Task: estimate the HSE06 on r2SCAN+rVV10 geometries result for an m-HfO2 (111) slab in vacuum (P21/c, 3 cation layers) (with 4 × (O replaced by 2 F) on each face per 49 Å² cell) (remark: not checked against measurements; the k-mesh can miss a band edge).
Answer: bulk-referenced electron affinity (average of the two surfaces) 4.96 eV

Q: What does one-shot HSE06 on r2SCAN+rVV10 orbitals and geometries give for a freestanding (101)-oriented Hf0.5Zr0.5O2 thin film 8 cation layers thick, cut from the ferroelectric orthorhombic Pca2_1 phase (polar axis c, Hf and Zr in alternate planes, with 2 H2O taken up on each face and 1 × (H⁺ taken off on the positive face and H⁺ added on the negative face) per 37 Å² cell) (remark: not checked against measurements; sensitive to the arrangement of H; the k-mesh can miss a band edge)?
A: The electron affinity of the P+ face measured from the bulk EC is 1.81 eV and the electron affinity E_vac − EC (bulk EC, surface with negative bound polarization charge) is 0.54 eV.

Q: What does r2SCAN+rVV10 give for a freestanding 6-cation-layer (-201) slab cleaved from bulk C2/m β-Ga2O3 (indexed on a 12.2 × 3.0 × 5.8 Å cell, 2×1 cell, with 6 H2O taken up on each face per 45 Å² cell) (remark: not checked against measurements; some molecules are loosely bound and turn easily; sensitive to the arrangement of H; the k-mesh can miss a band edge)?
A: The bulk-referenced electron affinity (average of the two surfaces) is 4.11 eV.

Q: What does r2SCAN+rVV10 give for a free-standing (111) film of 5 cation layers cut from polar orthorhombic (Pca21) ZrO2 (polar axis c, with 4 HF taken up on each face per 46 Å² cell) (remark: not checked against measurements; some molecules are loosely bound and turn easily; sensitive to the arrangement of H; the k-mesh can miss a band edge)?
A: The electron affinity of the P+ face measured from the bulk EC is 2.20 eV and the electron affinity E_vac − EC (bulk EC, surface with negative bound polarization charge) is 4.46 eV.